Calculated properties

CoCuMgZn in Pmmm, No. 47 | SevenNet-l3i5 (machine-learned potential) | lowest zone-centre optic mode frequency (negative when imaginary) 110.2 cm^-1
Al3As4Ga in R3m, No. 160, -2% equibiaxial strain in (0001) | PBEsol | lowest zone-centre optic mode frequency (negative when imaginary) 52.85 cm^-1 | orientationally averaged electronic relative permittivity ε_r,∞ 10.31 | zero-frequency electronic refractive index (directional average) 3.211 [lab value: Al0.75Ga0.25As (alloy, F-43m): refractive index 3.08 (film, at 1310 nm, m-line grating coupling)]
Cd6FNSiSn in F-43m, No. 216 | PBEsol | lowest zone-centre optic mode frequency (negative when imaginary) -85.27 cm^-1
AsBi2Cd6Ti15 in Fmmm, No. 69 | PBEsol | lowest zone-centre optic mode frequency (negative when imaginary) 46.40 cm^-1
Si in C2/m, No. 12 | PBEsol | lowest zone-centre optic mode frequency (negative when imaginary) 67.89 cm^-1
O9Sc2Sr3Zr in P-3m1, No. 164 | SevenNet-0 (machine-learned potential) | lowest zone-centre optic mode frequency (negative when imaginary) -132.7 cm^-1
Tl5AuO2Se in P4/mmm | PBEsol | lowest zone-centre optic mode frequency (negative when imaginary) -107.4 cm^-1
CMo3Si in Cmcm, No. 63 | PET-OMAD-S (machine-learned potential) | lowest zone-centre optic mode frequency (negative when imaginary) 85.04 cm^-1
SiTeZr, ultrathin sheet | r2SCAN | lowest zone-centre optic mode frequency (negative when imaginary) 65.18 cm^-1
CIn2Pb in P63/mmc, No. 194 | PBEsol | lowest zone-centre optic mode frequency (negative when imaginary) 25.15 cm^-1
Au2BiCu in P4/mmm, No. 123 | PBEsol | lowest zone-centre optic mode frequency (negative when imaginary) 21.38 cm^-1
FeSn8 in P-62m | PBEsol | lowest zone-centre optic mode frequency (negative when imaginary) 43.14 cm^-1
C4SiTa2W in P3m1, No. 156 | PET-OMAD-S (machine-learned potential) | lowest zone-centre optic mode frequency (negative when imaginary) 56.34 cm^-1
WCuAl in Imma | MACE-MPA-0 (machine-learned potential) | lowest zone-centre optic mode frequency (negative when imaginary) 81.37 cm^-1
AuCl6Cs2Cu in I4/mmm, No. 139 | WC | lowest zone-centre optic mode frequency (negative when imaginary) 52.45 cm^-1
AgCo3Cu3 in Imm2, No. 44 | PET-OMat-S (machine-learned potential) | lowest zone-centre optic mode frequency (negative when imaginary) 69.33 cm^-1
AuCoGa2La in P4/nmm, No. 129 | HSE06 | lowest zone-centre optic mode frequency (negative when imaginary) -166.8 cm^-1
AuIrMnV in Pmmm, No. 47 | LDA (remark: doubtful) | lowest zone-centre optic mode frequency (negative when imaginary) 82.86 cm^-1
AsLa2Te in P63/mmc, No. 194 | HSE06 | lowest zone-centre optic mode frequency (negative when imaginary) 52.09 cm^-1
C4H7N3S2 in P21/c, No. 14 | SevenNet-0+D3(BJ) (machine-learned potential) (remark: doubtful: it relaxed to a cell whose proportions differ from the given one's by over 8%) | lowest zone-centre optic mode frequency (negative when imaginary) 24.45 cm^-1
C10Br8N2 in P21/c, at 3 GPa | rVV10 | lowest zone-centre optic mode frequency (negative when imaginary) 30.77 cm^-1
Ga2GeO6Zn in P-3m1, No. 164 | BEEF-vdW | lowest zone-centre optic mode frequency (negative when imaginary) 46.64 cm^-1
K2TlInSb2 in Cm | LDA | lowest zone-centre optic mode frequency (negative when imaginary) 51.48 cm^-1
Cl6IrKMg in P312, No. 149 | r2SCAN | lowest zone-centre optic mode frequency (negative when imaginary) 76.50 cm^-1 | strong-absorption edge at α = 10 × 10⁴ cm⁻¹ 4.368 eV | R at 589 nm 9.960 % | refractive index at 589 nm 1.922 | imaginary part of the refractive index at 589 nm 0.000 | refractive index at 193 nm 1.828
CuPt-ordered AsGa2P, at p = 1.5 GPa | LDA | lowest zone-centre optic mode frequency (negative when imaginary) 67.62 cm^-1
CaSi2 in P4332, No. 212, lattice fixed to that of SrSi2 | r2SCAN | lowest zone-centre optic mode frequency (negative when imaginary) 51.88 cm^-1
Al3GaP4 in Pmm2, No. 25, -1.5% equibiaxial strain in (100) | PBEsol | lowest zone-centre optic mode frequency (negative when imaginary) 99.68 cm^-1
RhCo7 in P-6m2 | PET-OMat-S (machine-learned potential) | lowest zone-centre optic mode frequency (negative when imaginary) 119.9 cm^-1
CsGeH in P21/m, No. 11 | PBEsol | lowest zone-centre optic mode frequency (negative when imaginary) 51.09 cm^-1
HfIrLiSn in F-43m, No. 216 | HSE06 | lowest zone-centre optic mode frequency (negative when imaginary) 152.3 cm^-1
Al4Ir3Pt in R-3m, No. 166 | PET-OMat-S (machine-learned potential) | lowest zone-centre optic mode frequency (negative when imaginary) 81.87 cm^-1
Pb4As2O in I4mm | MACE-MPA-0 (machine-learned potential) | lowest zone-centre optic mode frequency (negative when imaginary) -63.53 cm^-1